Within r2SCAN meta-GGA, Rb₃PuV₂O₈ in P-3m1, No. 164 is found to have an electron effective mass for density of states calculations of 3.3 m₀, a conduction-band effective DOS at 300 K of 1.5e+20 cm⁻³, an energy separation to the next conduction band of the same spin of 0.00 eV, an energy offset to the CBM of the other spin channel of 0.25 eV, a hole density-of-states effective mass of 22 m₀ and an effective density of states at the valence band edge at 300 K of 2.6e+21 cm⁻³. Within r²SCAN+rVV10, C₂₄H₃₀Cl₄N₄O₂ in P-1, No. 2 is found to have an electron effective mass for density of states calculations of 16 m₀, a conduction-band effective DOS at 300 K of 1.6e+21 cm⁻³, a splitting between the lowest and second-lowest conduction bands of 0.00 eV, a valence-band hole effective mass of 4.1 m₀, a hole density-of-states effective mass of 6.0 m₀ and an effective density of states at the valence band edge at 300 K of 3.7e+20 cm⁻³. Within r²SCAN+U, NiSb(PO₄)₂ in P2₁/m, No. 11 is found to have an electron effective mass for density of states calculations of 4.1 m₀, a conduction-band effective DOS at 300 K of 2.1e+20 cm⁻³, an energy separation to the next conduction band of the same spin of 0.18 eV, a valence-band hole effective mass of 3.5 m₀, a hole density-of-states effective mass of 7.0 m₀ and an effective density of states at the valence band edge at 300 K of 4.6e+20 cm⁻³. Within r2SCAN meta-GGA, Na₃RhF₇ in Cm, No. 8 is found to have an electron effective mass for density of states calculations of 17 m₀, a conduction-band effective DOS at 300 K of 1.7e+21 cm⁻³, an energy separation to the next conduction band of the same spin of 2.37 eV, an energy offset to the CBM of the other spin channel of 2.01 eV, a valence-band hole effective mass of 18 m₀ and a hole density-of-states effective mass of 8.5 m₀. Within r²SCAN+rVV10, C₆H₇NO₂ in P-1, No. 2 is found to have an electron effective mass for density of states calculations of 4.4 m₀, a conduction-band effective DOS at 300 K of 2.3e+20 cm⁻³, a splitting between the lowest and second-lowest conduction bands of 0.30 eV, a valence-band hole effective mass of 3.4 m₀, a hole density-of-states effective mass of 3.5 m₀ and an effective density of states at the valence band edge at 300 K of 1.7e+20 cm⁻³. C₁₄H₁₀Br₂N₂ in P2₁/c, No. 14 was studied in r²SCAN+rVV10, where its electron effective mass for density of states calculations equals 3.7 m₀, its conduction-band effective DOS at 300 K equals 1.8e+20 cm⁻³, its splitting between the lowest and second-lowest conduction bands equals 0.00 eV, its valence-band hole effective mass equals 8.3 m₀, its hole density-of-states effective mass equals 6.8 m₀ and its effective density of states at the valence band edge at 300 K equals 4.4e+20 cm⁻³. BaCaMgBi2 in Cmc21 was studied in r²SCAN+rVV10, where its electron effective mass for density of states calculations equals 0.41 m₀, its conduction-band effective DOS at 300 K equals 6.7e+18 cm⁻³, its splitting between the lowest and second-lowest conduction bands equals 1.11 eV, its valence-band hole effective mass equals 0.24 m₀, its hole density-of-states effective mass equals 0.34 m₀ and its effective density of states at the valence band edge at 300 K equals 5e+18 cm⁻³. C14H6BiClN2O4 in P-1 was studied in r²SCAN+rVV10, where its electron effective mass for density of states calculations equals 4.9 m₀, its conduction-band effective DOS at 300 K equals 2.8e+20 cm⁻³, its splitting between the lowest and second-lowest conduction bands equals 0.07 eV, its valence-band hole effective mass equals 4.0 m₀, its hole density-of-states effective mass equals 5.3 m₀ and its effective density of states at the valence band edge at 300 K equals 3e+20 cm⁻³. Within r2SCAN meta-GGA, NaPu(HF₂)₂F₂ in P2₁/c, No. 14 is found to have an electron effective mass for density of states calculations of 35 m₀, a conduction-band effective DOS at 300 K of 5.2e+21 cm⁻³, an energy separation to the next conduction band of the same spin of 0.00 eV, a hole density-of-states effective mass of 42 m₀, an effective density of states at the valence band edge at 300 K of 6.9e+21 cm⁻³ and an energy separation to the next valence band of the same spin of 0.00 eV. CsSnBrF2 in Cm was studied in r²SCAN+rVV10, where its electron effective mass for density of states calculations equals 0.72 m₀, its conduction-band effective DOS at 300 K equals 1.5e+19 cm⁻³, its splitting between the lowest and second-lowest conduction bands equals 1.66 eV, its valence-band hole effective mass equals 4.8 m₀, its hole density-of-states effective mass equals 11 m₀ and its effective density of states at the valence band edge at 300 K equals 9.4e+20 cm⁻³. Within r2SCAN meta-GGA, MgTeO₃ in Pnma, No. 62 is found to have an electron effective mass for density of states calculations of 1.9 m₀, a conduction-band effective DOS at 300 K of 6.8e+19 cm⁻³, a splitting between the lowest and second-lowest conduction bands of 0.00 eV, a valence-band hole effective mass of 3.1 m₀, a hole density-of-states effective mass of 7.9 m₀ and an effective density of states at the valence band edge at 300 K of 5.6e+20 cm⁻³. BaMg₂F₈ in C2/m, No. 12 was studied in r2SCAN meta-GGA, where its electron effective mass for density of states calculations equals 17 m₀, its conduction-band effective DOS at 300 K equals 1.8e+21 cm⁻³, its valence-band hole effective mass equals 5.0 m₀, its hole density-of-states effective mass equals 7.8 m₀, its effective density of states at the valence band edge at 300 K equals 5.5e+20 cm⁻³ and its energy separation ΔE to the next valence band equals 0.25 eV. Within r2SCAN meta-GGA, KLa₅V₂O₁₃ in C2/m, No. 12 is found to have an electron effective mass for density of states calculations of 7.0 m₀, a conduction-band effective DOS at 300 K of 4.7e+20 cm⁻³, a splitting between the lowest and second-lowest conduction bands of 0.00 eV, a valence-band hole effective mass of 3.6 m₀, a hole density-of-states effective mass of 5.1 m₀ and an effective density of states at the valence band edge at 300 K of 2.9e+20 cm⁻³. C₅H₄O₂S₃ in P2₁/c, No. 14 was studied in r²SCAN+rVV10, where its electron effective mass for density of states calculations equals 6.2 m₀, its conduction-band effective DOS at 300 K equals 3.9e+20 cm⁻³, its splitting between the lowest and second-lowest conduction bands equals 0.00 eV, its valence-band hole effective mass equals 7.7 m₀, its hole density-of-states effective mass equals 8.9 m₀ and its effective density of states at the valence band edge at 300 K equals 6.7e+20 cm⁻³. K3YSb2Te6 in C2/m was studied in r²SCAN+rVV10, where its electron effective mass for density of states calculations equals 0.85 m₀, its conduction-band effective DOS at 300 K equals 2e+19 cm⁻³, its splitting between the lowest and second-lowest conduction bands equals 0.33 eV, its valence-band hole effective mass equals 0.64 m₀, its hole density-of-states effective mass equals 3.7 m₀ and its effective density of states at the valence band edge at 300 K equals 1.8e+20 cm⁻³. (C10H6)(C8H4N2) in P-1 was studied in r²SCAN+rVV10, where its electron effective mass for density of states calculations equals 8.3 m₀, its conduction-band effective DOS at 300 K equals 6e+20 cm⁻³, its splitting between the lowest and second-lowest conduction bands equals 0.61 eV, its valence-band hole effective mass equals 5.2 m₀, its hole density-of-states effective mass equals 7.8 m₀ and its effective density of states at the valence band edge at 300 K equals 5.5e+20 cm⁻³.